First-principles data

Formula, Case, Functional, Remark, Transition level above valence band of In0.5Ga0.5As (-1/-2) [eV]
Ga dangling bond (backed by two As and one O) with Si in place of the Ga near the interface of Al2O3 on cation-terminated In0.5Ga0.5As(001), "0.4 Å into In0.5Ga0.5As from interface 1 (cation-terminated top (001) face of In0.5Ga0.5As, in contact with Al2O3)", TASK, one site in one model; a metastable level in HSE06; a nearby site is lower; a lower state of another sort isn't counted; the same calculation in HSE06 missed its lab check, 0.63